Within r2SCAN+rVV10 shifted to the HSE06 gap, Tb3CeRb3Se8 (R-3m, #166) (remark: 4f levels left out) is found to have a computed excess of the optical onset over the energy gap of 0.39 eV, a lowest photon energy with direct absorption coefficient α_dir ≥ 10 μm⁻¹ of 2.58 eV, a direct contribution to the absorption coefficient at 589 nm of 0.14 per μm and an ideal PCE at 0.5 μm absorber thickness (direct transitions only) of 14.5 %.

Li4ScPu3Se8 (R-3m) was studied in r2SCAN shifted to the HSE06 gap, where its computed excess of the optical onset over the energy gap equals 0.01 eV, its lowest photon energy with direct absorption coefficient α_dir ≥ 10 μm⁻¹ equals 2.48 eV, its direct contribution to the absorption coefficient at 589 nm equals 7.0 per μm and its ideal PCE at 0.5 μm absorber thickness (direct transitions only) equals 25.3 %.

Within r2SCAN+U shifted to the HSE06 gap, paramontroseite VO2 (Pnma) is found to have a computed excess of the optical onset over the energy gap of 0.32 eV, a lowest photon energy with direct absorption coefficient α_dir ≥ 10 μm⁻¹ of 2.79 eV, a direct contribution to the absorption coefficient at 589 nm of 0.00 per μm and an ideal PCE at 0.5 μm absorber thickness (direct transitions only) of 7.9 %.

TcSc2Na3O6 (C2/m, #12) was studied in r2SCAN shifted to the HSE06 gap, where its computed excess of the optical onset over the energy gap equals 1.25 eV, its lowest photon energy with direct absorption coefficient α_dir ≥ 10 μm⁻¹ equals 3.94 eV, its direct contribution to the absorption coefficient at 589 nm equals 0.00 per μm and its ideal PCE at 0.5 μm absorber thickness (direct transitions only) equals 4.2 %.

Ti7Fe13O30 (P1, #1) was studied in r2SCAN+U shifted to the HSE06 gap, where its computed excess of the optical onset over the energy gap equals 0.40 eV, its lowest photon energy with direct absorption coefficient α_dir ≥ 10 μm⁻¹ equals 2.81 eV, its direct contribution to the absorption coefficient at 589 nm equals 1.9 per μm and its ideal PCE at 0.5 μm absorber thickness (direct transitions only) equals 21.5 %.

Within r2SCAN shifted to the HSE06 gap, UBa2Na2O2S4 (P-1, #2) is found to have a computed excess of the optical onset over the energy gap of 0.24 eV, a lowest photon energy with direct absorption coefficient α_dir ≥ 10 μm⁻¹ of 3.06 eV, a direct contribution to the absorption coefficient at 589 nm of 0.00 per μm and an ideal PCE at 0.5 μm absorber thickness (direct transitions only) of 7.2 %.

Within r2SCAN+rVV10 shifted to the HSE06 gap, Bi2Sr5O2 (P4/mmm, #123) is found to have a computed excess of the optical onset over the energy gap of 0.23 eV, a lowest photon energy with direct absorption coefficient α_dir ≥ 10 μm⁻¹ of 1.99 eV, a direct contribution to the absorption coefficient at 589 nm of 13 per μm and an ideal PCE at 0.5 μm absorber thickness (direct transitions only) of 27.0 %.

Within r2SCAN+rVV10 shifted to the HSE06 gap, In4P6S18 (P21/c, #14) is found to have a computed excess of the optical onset over the energy gap of 0.58 eV, a lowest photon energy with direct absorption coefficient α_dir ≥ 10 μm⁻¹ of 3.49 eV, a direct contribution to the absorption coefficient at 589 nm of 0.00 per μm and an ideal PCE at 0.5 μm absorber thickness (direct transitions only) of 3.9 %.

Ga2CuSe3Br (Cm, #8) was studied in r2SCAN+rVV10 shifted to the HSE06 gap, where its computed excess of the optical onset over the energy gap equals 0.30 eV, its lowest photon energy with direct absorption coefficient α_dir ≥ 10 μm⁻¹ equals 3.20 eV, its direct contribution to the absorption coefficient at 589 nm equals 1.6 per μm and its ideal PCE at 0.5 μm absorber thickness (direct transitions only) equals 22.8 %.

Within r2SCAN+U shifted to the HSE06 gap, CoPtSbO6 (P42nm) is found to have a computed excess of the optical onset over the energy gap of 0.02 eV, a lowest photon energy with direct absorption coefficient α_dir ≥ 10 μm⁻¹ of 2.26 eV, a direct contribution to the absorption coefficient at 589 nm of 0.00 per μm and an ideal PCE at 0.5 μm absorber thickness (direct transitions only) of 17.7 %.

Within r2SCAN+rVV10 shifted to the HSE06 gap, AgLaCaTeSe2 (Cmcm, #63) is found to have a computed excess of the optical onset over the energy gap of 0.65 eV, a lowest photon energy with direct absorption coefficient α_dir ≥ 10 μm⁻¹ of 3.00 eV, a direct contribution to the absorption coefficient at 589 nm of 0.45 per μm and an ideal PCE at 0.5 μm absorber thickness (direct transitions only) of 12.5 %.

PI3 (P63) was studied in r2SCAN+rVV10 shifted to the HSE06 gap, where its computed excess of the optical onset over the energy gap equals 0.01 eV, its lowest photon energy with direct absorption coefficient α_dir ≥ 10 μm⁻¹ equals 3.05 eV, its direct contribution to the absorption coefficient at 589 nm equals 0.00 per μm and its ideal PCE at 0.5 μm absorber thickness (direct transitions only) equals 7.8 %.